| formula | case | method | result |
|---|---|---|---|
| aqueous [SiF6]²⁻ | octahedral, singlet | ωB97M-V/SMD//B3LYP-D4 with no outer waters | Wiberg bond order from Si to F 0.49 |
| aqueous species SiF(OH)4⁻ | five-coordinate TBP, S = 0 | ωB97M-V/SMD//B3LYP-D4 with no outer waters | Wiberg bond order from Si to F 0.45; lowest Wiberg bond order from Si to hydroxide 0.58; highest Wiberg bond order from Si to hydroxide 0.68 |
| [SiO2F(OH)]2- (solvent: water) | four-coordinate tetrahedral, total spin 0 | ωB97M-V/SMD//B3LYP-D4 with no outer waters | Wiberg bond order from Si to F 0.50; Wiberg bond order from Si to oxo 1.02; Wiberg bond order from Si to hydroxide 0.61 |